DFT results

Calculations on Ru [P63/mmc] (in hydrostatic tension) with r2SCAN meta-GGA (remark: not checked against measurements; in r2SCAN an instability sets in before the peak) yield an ideal hydrostatic tensile strength (first peak of the true stress) of 49.4 GPa, an engineering mean linear strain at the peak stress of 14 % and a ratio of the ideal strength to the triaxial modulus 3B of 0.049.
Calculations on W [Im$\bar{3}$m, no. 229] (in hydrostatic tension) with DFT (PBEsol) (remark: not checked against measurements; in r2SCAN an instability sets in before the peak) yield an ideal hydrostatic tensile strength (first peak of the true stress) of 54.2 GPa and an engineering mean linear strain at the peak stress of 16 %.
Calculations on HfO2 [P21/c] (baddeleyite structure, axes a < b < c, β = 100°, in hydrostatic tension) with DFT (PBEsol) (remark: not checked against measurements; the functionals may not fail in the same way; the crystal gives way abruptly) yield an ideal hydrostatic tensile strength (first peak of the true stress) of 14.4 GPa and an engineering mean linear strain at the peak stress of 3 %.